At the RPBE//rev-vdW-DF2 level, SiH<sub>2</sub>I<sub>2</sub> on CH<sub>3</sub>O-covered, Si-terminated NbSi<sub>2</sub>(10-12) (CH<sub>3</sub>O coverage 7.8 nm⁻²) (simulation cell of 1.53 nm² in the surface plane) (remark: the same calculation in rev-vdW-DF2 missed its lab check on clean surfaces; the surface itself rearranges; it may split as it lands; an adsorbate has partly split; an adsorbed state may be short-lived; it binds differently on the clean surface) shows a ΔΔE_ads vs. clean surface (positive = weaker binding) of 0.55 eV.
According to HSE06 + transition-state theory with r2SCAN prefactors, H interstitial in amorphous In-Ga-Sn-O (In:Ga:Sn = 4:1:1) (site-averaged value) (remark: a learned potential made the glass; not checked against measurements; in r2SCAN it would probably ionise first at most sites) has a log10 of the hop rate (s⁻¹) for the lowest-barrier H jump between metal atoms, charge state -1, 100 °C of 2.2, a log10 of the hop rate (s⁻¹) for the lowest-barrier H jump between metal atoms, charge state -1, 250 °C of 5.3 and a log10 of the hop rate (s⁻¹) for the lowest-barrier H jump between metal atoms, charge state -1, 400 °C of 7.1.
According to HSE06, a defect pair of La-site Sr and La-site Hf in hexagonal La<sub>2</sub>O<sub>3</sub> (#164) (charge +1, spin 1/2, about C1 symmetry, nucleus: Hf with 5 O at 2.01 to 2.12 Å, part of the defect, 3.1 Å from the atom with the most spin) (remark: a lower, rearranged state exists; the isotropic part lacks core polarization) has a principal component of A(¹⁷⁷Hf) with the smallest absolute value of -11.2 MHz, a principal component of A(¹⁷⁷Hf) with the second-largest magnitude of -11.7 MHz and a ¹⁷⁷Hf A-tensor eigenvalue of largest magnitude of -12.8 MHz.
According to HSE06, Ta on Hf's site next to interstitial H in HfZrO4 (Pc) (polar orthorhombic phase, Hf and Zr in alternate (001) planes, charge +1, spin 1/2, about C1 symmetry, nucleus: Zr with 7 O at 2.04 to 2.25 Å, 3.46 Å from the atom with the most spin) (remark: hardly checked against measurements for such a metal; this charge is never the stable one; the isotropic part is numerically unsure by about 3 MHz; the isotropic part lacks core polarization) has a ⁹¹Zr principal hyperfine coupling constant of smallest magnitude of -10.5 MHz, a ⁹¹Zr principal hyperfine coupling constant of intermediate magnitude of -11.1 MHz and a zirconium-91 principal hyperfine coupling (largest in magnitude) of -12.0 MHz.
At the r2SCAN level, an In atom (bonded to 6 O; 3.64 Å from the defect) at an O vacancy with one H 3.1 Å away (charge -1; as H on metal; the missing O was bonded to 1 In, 2 Ga and 1 Zn; the metals nearest to the vacant site are Zn at 1.6 Å, In at 2.0 Å, Ga at 2.3 Å, In at 3.2 Å and Ga at 3.4 Å) in amorphous InGaZnO4 of low density (5.24 g/cm³) (remark: such values missed their lab check, which had only other elements; a learned potential made the glass; it may ionize in a larger cell; metals trap two of the electrons, and in HSE06 such forms are almost never as stable as charge +1) shows a nuclear quadrupole interaction constant C_Q(¹¹⁵In) of 269 MHz and a quadrupole asymmetry parameter η of 0.74.
According to rev-vdW-DF2, the reaction Ir(MeCp)(chd)* + H* → Ir(chd)* + MeCpH* on Ir(100) (MeCpH: 1-methylcyclopentadiene, chd: 1,3-cyclohexadiene) (remark: this method missed its lab check; an adsorbate's ring lies on the surface, and has nearly left its metal; the saddle is only one stage's, and another may be higher; the barrier may be far too high, as the path may not begin at the reactant's lowest pose; DFT didn't follow the whole path) has an energy barrier measured from the isolated adsorbed reactants of 1.10 eV.
According to optB88-vdW//rev-vdW-DF2, SiH3SiH2SiH2 adsorbed on Co/Si-terminated CoSi(100) precovered with 8.5 Cl per nm² (1.17 nm² cell) (remark: the same calculation in rev-vdW-DF2 missed its lab check on clean surfaces; the surface itself rearranges; the layer rearranges into a higher form than its reference, and a lower one may exist) has a formation energy ΔE<sub>f</sub> with respect to gaseous SiH<sub>4</sub> and H<sub>2</sub> of 0.51 eV.
At the r2SCAN+rVV10 level, initially clean amorphous Al<sub>2</sub>O<sub>3</sub> with 5.4 O atoms per nm² each replaced by 2 Br (lateral cell area of 1.11 nm²) (remark: a rebuilt layer, which a real surface needn't reach; from a provisional projection; one patch of a glass that a learned potential made; the slab may be too thin) shows an ICOHP(Br-Al), mean for added Br bonded to 1 Al of -6.86 eV and a mean ICOBI per Br–Al bond, added Br with 1 Al neighbours of 0.95.
At the PBEsol ΔSCF on r2SCAN geometries level, Hg on Ga's site in CuAu-I ordered InGaAs2 (P-4m2) (In and Ga in alternate (001) planes (the real alloy is mostly random), charge -1, atom: In with 4 As at 2.59 to 2.64 Å, 4.2 Å from the defect) (remark: such values missed their lab check, which had only other elements; one k-point can split like atoms by about 0.3 eV) shows a change in indium 3d binding energy from its perfect-crystal value of -0.25 eV.
At the ωB97X-D3(BJ) level, the gas-phase conversion of Ru(dmbd)(CO)<sub>2</sub> into RuH(dmbd)(PH<sub>2</sub>)(CO)<sub>2</sub> through oxidative addition of PH<sub>3</sub> (dmbd: 2,3-dimethylbutadiene) shows a Hirshfeld charge of Ru in the first reactant of 0.30 e, a P–H interatomic distance for the bond undergoing reaction in the second reactant of 1.42 Å, a BO_Mayer(P–H) of the reacting bond in reactant 2 of 0.98 and a q(P) (Hirshfeld, second reactant) of 0.02 e.
According to r2SCAN, an O atom (bonded to 4 In; 2.89 Å from the defect) at an O vacancy holding one H (charge +1; as H on metal; the missing O was bonded to 2 In and 2 Zn; nearest metals Zn at 1.7 Å, In at 2.0 Å, In at 2.6 Å, Zn at 2.8 Å and Zn at 3.0 Å) in a-InGaZnO (In:Ga:Zn = 5:1:6) (remark: not checked against measurements; a learned potential made the glass; without the cell's charged background, about 0.2 eV higher per unit of positive charge; with the core hole its sign may differ) has an initial-state O 1s core-level binding energy shift relative to the O average in the defect-free film of 0.07 eV and an O 1s BE shift (initial state only, same atom, defective minus pristine) of -0.09 eV.
According to PBEsol, amorphous Co65W35 (melt-quenched, begun with parallel moments) (remark: not fully relaxed; a learned potential made the glass) has a min. W–W NN distance of 2.52 Å, a shortest W–Co distance of 2.25 Å and a min. Co–Co NN distance of 2.15 Å.
According to rev-vdW-DF2, gaseous Ti(C15H39N4Si3)(Me) (C15H39N4Si3 has SMILES C[Si](C)(C)[N-]CCN(CC[N-][Si](C)(C)C)CC[N-][Si](C)(C)C) (from the crystal with space group Pbca, 8 formula units per primitive cell, hypothetical packing copied from the Zr analogue) has a total dipole moment μ<sub>tot</sub> of 3.07 D, an average Ti–N bond length of 2.106 Å and an average Ti–C bond length of 2.138 Å.
At the PBEsol level, the band of the O-H stretch of weakly hydrogen-bonded OH bonded to Si (the higher in wavenumber of 2 such; 3 modes per cell) at the reacting site before the step O-H* + SiMe3Cl → O-SiMe2Cl* + CH4 on α-cristobalite SiO<sub>2</sub>(101) slab bearing 4.9 single silanols (≡Si-OH) per square nanometer of surface (lateral cell size 1.6 nm²) shows an average length of the stretching bonds of 0.979 Å.
At the HISS + transition-state theory with a kT/h prefactor level, near-interface V_O, SiO<sub>2</sub> on the polar faces of Al<sub>0.25</sub>Ga<sub>0.75</sub>N (1.1 Å into the amorphous SiO2 from interface 2, the N face, (000-1), of Al0.25Ga0.75N against SiO2, total charge +1, reaction: Si-H-Si → Si-Si + H on a nearby anion) (remark: one path at one site in one model; not checked against measurements) shows a lg(k<sub>f</sub>/s⁻¹), ZPE-corrected, at 125 °C of -23.8, a lg(k<sub>f</sub>/s⁻¹), ZPE-corrected, at 400 °C of -8.5, a log10 k<sub>r</sub> (s⁻¹, ZPE-corrected, T = 125 °C) of -6.6 and a log10 k<sub>r</sub> (s⁻¹, ZPE-corrected, T = 400 °C) of 1.6.
According to harmonic transition-state theory on r2SCAN+rVV10//rev-vdW-DF2, the reaction AlCl3* → AlCl2* + Cl* on Al-terminated RuAl(100) precovered with 2.5 Me-amd per nm² (1.61 nm² cell, Me-amd: N,N'-dimethylacetamidinate) (remark: the same calculation in rev-vdW-DF2 missed its lab check on clean surfaces' barriers; the layer rearranges into a higher form than its reference, and a lower one may exist; the barrier may be too high, as the path starts above the reactants' lowest state; the saddle has no imaginary mode on a rigid slab; may be too fast, as any rise to the separated fragments isn't counted) has a log10(k<sub>1</sub>/s⁻¹), forward step, T = 200 °C of 6.2, a log10(k<sub>1</sub>/s⁻¹), forward step, T = 300 °C of 7.3 and a log10(k<sub>1</sub>/s⁻¹), forward step, T = 400 °C of 8.1.